Computed values

Task: estimate the r2SCAN on r2SCAN+rVV10 geometries result for a Cl atom (bonded to 2 Hf of the surface; Cl-surface Hf 2.54 to 2.76 Å) of reacted Si2Cl6 (split into Cl4Si2 (on O) and 2 × Cl (on Hf)) on pristine (001) facet of m-HfO2 (coverage 0.95 per nm²) (remark: the surface is metastable, as it has a lower form; other products may be lower).
Answer: ground-state QTAIM charge of Cl -0.67 e, Bader charge of Cl with the core hole (hole charge included) 0.02 e and ΔN_Bader of the adsorbate (core-hole state minus ground state, overestimates charge transfer) 0.22